Calculated properties

1. hydroxylated α-Al2O3(0001) (15.3 bridging OH/nm²), C atom (bonded to 3 H and C; one of 8 alike) of intact adsorbed Ti(OiPr)4, coverage = 0.73/nm2: HSE06 ΔSCF on r²SCAN+rVV10 geometries (remark: not checked against measurements) core-level C 1s binding-energy shift (relative to C bonded to 3 H and C in gaseous Ti(OiPr)4) -0.60 eV
2. aqueous reaction in which H2O2 oxidizes Ge(OH)3-H at its Ge–H bond, +3 explicit H₂O, c(etchant) = 1 mol/L, stepwise oxidation, alternative to the most favorable path found: LC-ωPBE-D3(BJ)/SMD//B3LYP-D4 (remark: this method missed its lab check; ωB97M-V's barriers for Ge and SiGe are far above those from measured etch rates) activation free energy at 25 °C (largest rise from the reactants or any earlier minimum) 166.2 kJ/mol
3. H interstitial in a stack of monoclinic HfO2(010) between two Mo(110) electrodes, in the electrode, 3.2 Å from interface 1, 9.4×10¹³ cm⁻²: LAK (remark: one site in one model) atoms-in-molecules (AIM) net charge on the hydrogen atom -0.63 e
4. single Cd atom on freestanding pristine monolayer 1H-MoSe2: r²SCAN+rVV10 (remark: this method missed its lab check) binding energy at the most stable site, relative to the free atom (positive = bound) 0.25 eV, transition-state energy for penetration relative to the free atom 4.89 eV, energy at the most stable site relative to bulk Cd 1.08 eV, formation energy of the pass-through transition state, referenced to bulk Cd 6.21 eV
5. a-InGaZnO4 model prepared by cooling at 3 K/ps, O atom (bonded to 2 Ga and 1 Zn; 3.75 Å from the defect) at interstitial H (charge -1; as a hydroxyl; nearest metals Ga at 2.3 Å, Ga at 2.5 Å, In at 2.7 Å, In at 2.9 Å and Ga at 2.9 Å): LAK on r²SCAN geometries (remark: such values missed their lab check; a learned potential made the glass; it may ionize in a larger cell; metals trap two of the electrons, and in HSE06 such forms are almost never as stable as charge +1; includes a lasting rearrangement of the glass) C_Q (e²qQ/h) of ¹⁷O 4.44 MHz
6. reaction Ni(dmap)* + H* → Ni* + Hdmap* on Ni(111), Hdmap: 1-dimethylamino-2-propanol, dmap: 1-dimethylamino-2-propoxide: RPBE//rev-vdW-DF2 E_a relative to separately adsorbed reactants 2.19 eV
7. cleavage of the Si-H bond in SiHF2-H by aqueous F⁻, 3 additional explicit water molecules, 1 M etchant, associative mechanism: PBE0-D3(BJ)/SMD//B3LYP-D4 (remark: this method missed its lab check) ΔG_RC relative to isolated reactants (T = 25 °C) 28.4 kJ/mol, G_rel of the intermediate (adduct, 25 °C, separated reactants as reference) -13.9 kJ/mol, Gibbs energy of the second transition state relative to the separated reactants (Si-O forms, Si-H breaks and 3 H transfers, 25 °C) 70.5 kJ/mol, Gibbs free energy change from the separated reactants to the product complex at 25 °C -99.0 kJ/mol
8. gaseous Htriaz, name: 1,3-diisopropyltriazene: PBE0-D3(BJ)//ωB97X-D3(BJ) (remark: not checked against measurements; the ion is at best metastable) AIE (cation rearranges) 7.12 eV
9. ceria (CeO2) [Fm-3m], interstitial Al: r²SCAN with HSE06 band edges (remark: a lower state may be missing; a further charge may be stable) most positive stable charge state 3 e, minimum stable charge state 1 e
10. isolated Zn⁰–Sb⁰ atom pair, lowest electronic state found, relative to the separated-atom limit: scalar-relativistic ωB97M-V (remark: not checked against measurements) pair interaction energy at an interatomic distance of 0.3 Å 9372.1 eV, pair interaction energy at an interatomic distance of 0.35 Å 6291.2 eV, pair interaction energy at an interatomic distance of 0.4 Å 4424.3 eV, pair interaction energy at an interatomic distance of 0.45 Å 3152.4 eV, pair interaction energy at an interatomic distance of 0.5 Å 2243.0 eV, pair interaction energy at an interatomic distance of 0.6 Å 1217.0 eV
11. molybdenum at the Σ7 (0001) twist grain boundary in hexagonal close-packed ruthenium, most favorable segregation site, 1 solute per 1.33 nm²: r²SCAN distance between the molybdenum solute and its closest ruthenium neighbor 2.66 Å, Bader charge of the Mo solute 0.81 e, molybdenum solute atomic volume from Voronoi analysis 13.9 Å³
12. gallium arsenide, missing arsenic atom (VAs), M_tot = 0 μ_B at q = +1, M_tot = 1 μ_B at q = 0: HISS (remark: one charge is never the lowest (negative U); such barriers missed their lab check, and real ones can be far lower) Marcus barrier for conduction-band electron capture by the +1 charge state 0.01 eV, Marcus hole-capture barrier, q = 0 0.26 eV
13. antipolar orthorhombic ZrO2 (space group Pbca) in which aluminum and gadolinium substitute for 6.25% and 6.25% of the cations, respectively, and 3.12% of the oxygen sites are left empty to compensate, no applied stress, one SQS realization with cell contents Zr28Al2Gd2O62: r²SCAN+rVV10 (remark: not checked against measurements; a more distorted form of the stress-free polar phase is lower) energy relative to the polar orthorhombic Pca2_1 phase -22.7 meV per formula unit
14. polar dissociation of an isolated C2F3I molecule by electron impact to isomerized CFICF⁺ and F⁻, parent molecule: trifluoroiodoethylene: r²SCAN-D4//ωB97X-D3(BJ) (remark: not checked against measurements) thermodynamic threshold (T = 0 K) 10.97 eV
15. fluorinated beta-Ga2O3(010), 11.6 F/nm², reaction Ga* + F* + Hacnac(g) → Ga(acnac)* + HF(g) (acnac = 4-iminopent-2-en-2-olate) at a top Ga atom (originally bonded to 3 F and 2 O), surface unit cell of 1.37 nm²: ωB97M-V//r²SCAN+rVV10 (remark: not checked against measurements; the surface is metastable, as it has a lower form) energy change on ligand uptake -1.40 eV
16. (20-21)[1-210] symmetric tilt GB in hcp Re: PBEsol + Landauer transport (remark: the same calculation in r2SCAN missed its lab check) RA 0.882 fΩ m², ⟨R⟩, average electron reflection probability 51.0 %, ballistic Landauer conductance per unit area 0.5780 ×10¹⁵ S/m²
17. isolated Na⁰–Au⁰ atom pair, positive sign corresponds to δ+ on Au, lowest electronic state obtained: scalar-relativistic r²SCAN permanent dipole moment (PDM) at R = 0.6 Å 0.05 D, permanent dipole moment (PDM) at R = 0.7 Å -2.26 D, permanent dipole moment (PDM) at R = 0.8 Å -1.51 D, permanent dipole moment (PDM) at R = 0.9 Å -0.84 D, permanent dipole moment (PDM) at R = 1 Å -0.67 D, permanent dipole moment (PDM) at R = 1.1 Å 0.19 D
18. reaction HI* + O* → OH* + I* on Al-terminated θ-CuAl2(001): harmonic transition-state theory on r²SCAN+rVV10//rev-vdW-DF2 (remark: the same calculation in rev-vdW-DF2 missed its lab check on barriers; a lower minimum than the products' lies just after the saddle) log10 k_b (s⁻¹ per site, unit coverages) at 300 °C 3.1
19. H-decorated O vacancy near the interface of amorphous Al2O3 on amorphous InGaZnO4, d_int = 6.6 Å (in a-InGaZnO4, from interface #2): HISS (remark: one site in one model; one charge is only metastable; the glass itself may hold the carrier; the passivant doesn't stay bonded at the defect; includes a wider rearrangement of the stack; the same calculation in HSE06 missed its lab check) +3/+2 trap level above the valence band edge of amorphous InGaZnO4 4.19 eV
20. gaseous CrCl2, name: chromium dichloride: ωB97M-V//ωB97X-D3(BJ) Cr 3d character of the orbital vacated on vertical ionization 62 %, Cr 4s character of the orbital vacated on vertical ionization 17 %, Cl 3p character of the orbital vacated on vertical ionization 16 %, RMS radius of the orbital vacated by vertical ionization 1.3 Å
21. the reaction Co(CH3N(CH2)CH2CH2N(CH3)CH3)Cl2* → CoCl2* + CH3N(CH2)CH2CH2N(CH3)CH3* on Al/Co-terminated CoAl(110): harmonic transition-state theory on r²SCAN+rVV10//rev-vdW-DF2 (remark: the same calculation in rev-vdW-DF2 missed its lab check on barriers; the energy of spin polarization is rev-vdW-DF2's; the barrier may be too low, as DFT didn't follow the whole path; the slab's lower magnetic state isn't used) log10 of the forward rate coefficient in s⁻¹ at 200 °C 3.0, log10 of the forward rate coefficient in s⁻¹ at 300 °C 4.8, log10 of the forward rate coefficient in s⁻¹ at 400 °C 6.1, log10 k_b (s⁻¹ per site, unit coverages) at 300 °C 3.1
22. reaction RhCp(CO)2(g) + 1/2 chd(g) → Rh(s) + 1/2 C6H6(g) + CpH(g) + 2 CO(g), chd: 1,3-cyclohexadiene: ωB97M-V with measured sublimation enthalpies (remark: this method missed its lab check) enthalpy of reaction at 298 K 0.14 eV
23. tetragonal (P42/nmc) Hf0.5Zr0.5O2 with Sr on 6.25% of the cation sites and compensating vacancies on 3.12% of the O sites, stress-free, one quasi-random Hf15Zr15Sr2O62 cell: HSE (remark: not checked against measurements; the tetragonal cell is distorted, and is tetragonal only on average) calculated band-gap energy (counting any defect levels) 5.6 eV
24. niobium nitride [P-6m2], vacancy-assisted ruthenium migration, Nb-site substitutional–vacancy pair, vacancy also on the Nb site: optB86b-vdW on r²SCAN geometries (remark: not checked against measurements) E_b(solute–vacancy), with E_b > 0 for attraction 1.01 eV
25. 1,3-cyclohexadiene adsorbed on α-cristobalite SiO2(101) with 4.9 single silanols per nm², intact molecule, surface coverage 0.61 nm^-2: RPBE-D3//r²SCAN+rVV10 (remark: the same calculation in r2SCAN+rVV10 missed its lab check) adsorption energy, negative when adsorption is favourable -0.57 eV
26. reaction TiCpCl* → Ti(Cp)* + Cl* on Si-terminated C54-TiSi2(111): rev-vdW-DF2 (remark: this method missed its lab check) forward barrier E_a,fwd, referenced to the adsorbed reactant 0.26 eV
27. (2×1) Si(001) with H termination everywhere else, band of the Ge-Si stretch of SiH3 bonded to Ge (mixed with the motion of the slab's own bonds; one mode per cell) at the reacting site after the step SiH4(g) → SiH3* + H* (at the two atoms of one dimer (bare Si and bare Ge)), 2.4 nm² supercell: GGA-PBEsol (remark: not checked against measurements; the product may have lower forms) per-cell infrared absorption intensity for light polarized normal to the surface 0.0 km/mol
28. Pca2_1 HfO2 (101) slab in vacuum (4 cation layers), P_s along c, 1×2 surface mesh, O²⁻ added to and removed from the positive and negative faces respectively, 1 each per 73 Å² cell: HSE06 on r²SCAN+rVV10 geometries (remark: not checked against measurements; it may have no barrier to the lower form; only metastable; the k-mesh can miss a band edge) ionization potential E_vac − E_VBM at the positively polarized surface 6.87 eV, ionisation energy at the polarisation's negative face 6.90 eV, P+ surface electron affinity 2.57 eV, electron affinity of the negative polar surface 2.60 eV, calculated band-gap energy (counting any surface states) 4.3 eV
29. amorphous In-Ga-Zn oxide (In:Ga:Zn = 1:1:4), O atom (bonded to 1 Ga and 3 Zn; 3.86 Å from the defect) at interstitial H (charge -1; as H on metal; nearest metals Ga at 1.6 Å, Zn at 2.6 Å, Zn at 2.9 Å, Zn at 3.0 Å and Zn at 3.0 Å): r²SCAN (remark: such values missed their lab check; a learned potential made the glass; usually not the lowest form at this charge; the sign means little, as η is near 1) C_Q (e²qQ/h) of ¹⁷O -2.57 MHz, EFG asymmetry parameter η 0.98
30. gaseous Fe(CO)3: PBE0-D3(BJ) smallest Fe-C interatomic distance, central atom to ligand 1.802 Å, maximum Fe-C distance between the central atom and its ligands 1.838 Å, IAO partial charge of the central Fe atom 0.52 e, QTAIM atomic charge q(Fe) at the central atom 0.73 e
31. gallium phosphide, fluorine incorporated on the phosphorus sublattice (FP), neutral charge state, relaxed off-site F, interstitial-vacancy-like configuration: r²SCAN + T-matrix and Boltzmann transport (remark: this method missed its lab check) defect concentration for a 10% reduction in lattice thermal conductivity at 300 K 1.6e+18 per cm³, defect concentration for a 50% reduction in lattice thermal conductivity at 300 K 2.7e+19 per cm³
32. one krypton atom on suspended defect-free graphene: transition-state theory on RPBE-D3(0) on r²SCAN+rVV10 geometries (remark: not checked against measurements; bonds of the sheet break open; rough, by a factor of ten or more; no tunnelling) log10 of the crossing frequency in s⁻¹ through a single pore from the gas at 1 bar, 25 °C -306.6, log10 of the crossing frequency in s⁻¹ through a single pore from the gas at 1 bar, 400 °C -132.7